Computed values

Compound; Space group; Theory; Formation energy [eV/atom]
tetragonal UAu₂Sn; I4/mmm; DFT (r2SCAN); -0.44